Crystal	Case	Method	Remark	Result
non-crystalline SiO2 layer over a non-crystalline InGaZnO4 underlayer	mean line of the regular Ga atoms inside the amorphous InGaZnO4 in a stack	r²SCAN ΔSCF on HSE06 geometries	one small model of the interface	Ga 2p core-level shift vs. GaCl3 gas (solid BE from the a-InGaZnO4 VBM, gas BE from the vacuum level) -10.38 eV
amorphous SiO2 with 4.1 OH/nm²	reaction O-[C3H9Si]* + MoF6 → O-MoF5* + [C3H9Si]F at a full inhibitor layer of (dimethylamino)trimethylsilane (bound by SiMe3(NMe2) + H* → SiC3H9* + C2H7N; 2.8 per nm²), less one molecule per cell,, lateral cell area: 1.45 nm²	rev-vdW-DF2//r²SCAN+rVV10	not checked against measurements; an unconfirmed saddle; one patch of a glass that a learned potential made; the slab has a lower form	ΔE‡ relative to the separated reactants 1.39 eV; activation barrier from the adsorbed state 1.71 eV